Computed values

Calculations on the post-reaction complex of the ligand exchange TiBr4 + Al(C2H5)3 → Ti(C2H5)Br3 + Al(C2H5)2Br in the gas phase (calculated as a singlet) with ωB97X-D3(BJ) yield a r(Al–Br) for the bond made in the reaction of 2.43 Å and an Al–Br Mayer BO (bond made in the reaction) of 0.61.
With ωB97X-D3(BJ), we obtain for an intermediate of the gas-phase ligand exchange TaBr5 + AlH3 → TaHBr4 + AlH2Br (singlet, with both the old and the new bonds) a r(Al–Br) for the bond made in the reaction of 2.40 Å and an Al–Br Mayer BO (bond made in the reaction) of 0.68.
With ωB97X-D3(BJ), we obtain for a reaction intermediate of TiBr4 + AlH(CH3)2 → TiHBr3 + Al(CH3)2Br (ligand exchange, gas phase) (singlet spin state, old bonds retained alongside the new) a r(Al–Br) for the bond made in the reaction of 2.44 Å and an Al–Br Mayer BO (bond made in the reaction) of 0.54.
Calculations on gaseous AlBr3(py)⁻ (doublet, anion of: tribromo(pyridine)aluminium) with ωB97X-D3(BJ) yield a distance from the aluminum centre to a ligand bromine atom of 2.309 Å, a R_Al–N of 1.853 Å, a smallest angle between two Al–Br bonds at the same Al atom of 108 deg, a largest ∠Br–Al–Br of 110 deg and an angle Br-Al-N of 109 deg.